Calculated properties

pristine Ru(0001) compared to a-SiO2 with a surface OH density of 4.1 per nm², initial uptake of bis(cyclopentadienyl)ruthenium after the inhibitor butanal (100 Pa; a layer with a one-molecule gap in each cell wherever it stays), under 10 Pa of precursor by transition-state theory on rev-vdW-DF2//r2SCAN+rVV10 (no better than guessing on published processes) (remark: this method missed its lab check on sticking probabilities; first steps on ideal surfaces, not a film's selectivity; one patch of a glass that a learned potential made; the slab has a lower form; this approach missed its lab check on selectivity; uptake on Ru(0001) may be too high) → log10[uptake rate on Ru(0001) / uptake rate on SiO2] at 150 °C 18.1, log10[uptake rate on Ru(0001) / uptake rate on SiO2] at 250 °C 14.5, log10[uptake rate on Ru(0001) / uptake rate on SiO2] at 350 °C 11.8